Simulation summary

| Formula | Space group | Functional | Calculated band gap [eV] |
|---|---|---|---|
| BaCaCo<sub>2</sub>Fe<sub>2</sub>O<sub>7</sub> | P1 | hybrid DFT (HSE06) | 2.4 |
| post-titanite CaGe<sub>2</sub>O<sub>5</sub> | - | hybrid DFT (HSE06) | 4.9 |
| C<sub>8</sub>H<sub>11</sub>N<sub>3</sub>O<sub>4</sub> | P2<sub>1</sub> | r²SCAN+rVV10 | 3.1 |
| CsEu(BH<sub>4</sub>)<sub>3</sub> | P2<sub>1</sub>2<sub>1</sub>2 | hybrid DFT (HSE06) | 3.4 |
| BaMn<sub>2</sub>CmO<sub>6</sub> | P4/mmm | r²SCAN+U | 0.0 |
| Tl5V3Cl12 | P-62m | hybrid DFT (HSE06) | 0.0 |
| C7H7FN2S | P21/c | hybrid DFT (HSE06) | 4.5 |
| MgTa4Rh5 | P4/mmm | DFT (r2SCAN) | 0.0 |
| yttrium magnesium cobalt oxide Y<sub>2</sub>MgCoO<sub>6</sub> | P2<sub>1</sub>/c | r²SCAN+U | 1.8 |
| Ti3TeSe6 | P-3m1 | hybrid DFT (HSE06) | 0.0 |
| KCO | I4/mmm | hybrid DFT (HSE06) | 3.6 |
| Ca4Ir | I41/amd | DFT (r2SCAN) | 0.0 |